{"formula": "MoO2Br2", "sg": "Cc", "xc": "r²SCAN+rVV10", "density [g/cm³]": 4.27, "energy above competing phases [meV/atom]": -33, "cohesive energy [eV/atom]": 4.35}
{"formula": "K2SnTe5", "sg": "I4/mcm", "xc": "r²SCAN+rVV10", "density [g/cm³]": 5.03, "energy above competing phases [meV/atom]": -20, "cohesive energy [eV/atom]": 2.88, "lab value": "density = 5.02 g/cm³ (tetragonal, X-ray density)"}
{"formula": "stannous phosphite", "sg": "R3, no. 146", "xc": "r²SCAN+rVV10", "density [g/cm³]": 3.47, "energy above competing phases [meV/atom]": 59, "cohesive energy [eV/atom]": 4.59}
{"formula": "ZrAuAl", "sg": "F-43m, no. 216", "xc": "r²SCAN", "density [g/cm³]": 8.40, "energy above competing phases [meV/atom]": 24, "cohesive energy [eV/atom]": 4.90}